* Hf4ZrC4 (I4/m), Si substituting for C, 1 in 16: r2SCAN near-Fermi-level density of states (DOS, window half-width ≈ 0.4 eV) 0.271 states/eV per atom